{"compound": "brunogeierite (GeFe2O4)", "system": "magnetic moments reversed on every other (001) plane", "method": "PBE+U", "remark": "doubtful: it includes the strain energy of another functional's geometry", "ΔE relative to the FM-initialized calculation [meV per Fe atom]": -14.58}
{"compound": "Pd3Ni5Ge2Si2", "space_group": "#156", "method": "PBEsol", "calculated density [g/cm3]": 9.057, "⟨dNN⟩ [Å]": 2.392, "lattice constant a [Å]": 3.976, "c-axis length [Å]": 10.90, "avg. 1NN shell distance (Pd site) [Å]": 2.653}
{"compound": "Hf2ZrMoN4", "space_group": "#156", "system": "at a pressure of 2.5 GPa", "method": "PBEsol", "average DOS within approximately ±0.2 eV of the Fermi level [states/eV per atom]": 0.395}
{"compound": "CuAlPt2F12", "space_group": "#2", "method": "HSE06", "theoretical energy band gap [eV]": 1.5}
{"compound": "Fe5Rh4Ir", "space_group": "#83", "method": "SCAN", "total magnetic moment per atom [μ_B/atom]": 2.2}
{"compound": "In2GaP3", "space_group": "#44", "system": "under uniaxial strain of -2.4% in the [001] direction", "method": "LDA", "theoretical energy band gap [eV]": 0.7}
{"compound": "Tl2Mn3O7", "space_group": "P-1", "method": "PBE+U", "lattice constant a [Å]": 7.738, "b-axis lattice constant [Å]": 7.745, "c-axis length [Å]": 7.750}
{"compound": "hydrogen chloride (HCl)", "space_group": "#107", "system": "at a pressure of 1 GPa", "method": "r2SCAN+D3(BJ)", "remark": "doubtful", "lattice constant a [Å]": 3.700, "ΔV/V0 [%]": -9.995}
{"compound": "B2 AlNi", "system": "(111) plane strained biaxially by +3%", "method": "PBE", "average DOS within approximately ±0.2 eV of the Fermi level [states/eV per atom]": 0.441, "Fermi velocity averaged over the Fermi surface [10⁵ m/s]": 7.051, "total energy per atom referenced to zero strain [meV per atom]": 22.27, "average in-plane stress (tensile positive) [GPa]": 9.459}
{"compound": "GeSb2S2Te2", "space_group": "#160", "system": "(0001) plane strained biaxially by +3%", "method": "rVV10", "volume per atom [Å^3/atom]": 29}
{"compound": "ScTaO4", "space_group": "P-4m2", "method": "PBEsol", "remark": "doubtful", "c-axis length [Å]": 5.148, "average nearest-neighbor distance at the 4-coordinate Sc site [Å]": 2.052}
{"compound": "LaSiGeTaO8", "space_group": "#119", "system": "(100) plane strained biaxially by -0.75%", "method": "PBE", "volume per atom [Å^3/atom]": 13}
{"compound": "SnSi7C8", "space_group": "#156", "method": "PBEsol", "single-crystal elastic constant C13 [GPa]": 60.30, "single-crystal elastic constant C33 [GPa]": 513.3, "single-crystal elastic constant C44 [GPa]": 131.8, "Poisson's ratio (Voigt–Reuss–Hill average)": 0.189, "empirical Vickers hardness estimate [GPa]": 24.52, "polycrystalline longitudinal sound velocity [km s⁻¹]": 10.44}
{"compound": "Na4SrSe2I2", "space_group": "P4/mmm", "method": "PET-OMat-S (machine-learned potential)", "G_VRH [GPa]": 5.77, "Young's modulus (Voigt–Reuss–Hill average) [GPa]": 15.54, "single-crystal elastic constant C11 [GPa]": 24.44, "single-crystal elastic constant C12 [GPa]": 15.16, "single-crystal elastic constant C13 [GPa]": 12.60, "single-crystal elastic constant C33 [GPa]": 23.02}
{"compound": "Fe2Co2N", "space_group": "#123", "system": "at a pressure of 10 GPa", "method": "SevenNet-l3i5 (machine-learned potential)", "volume per atom [Å^3/atom]": 10}
{"compound": "Cs4PdNiSb4", "space_group": "C2/m", "method": "WC", "E_f [eV atom⁻¹]": -0.5}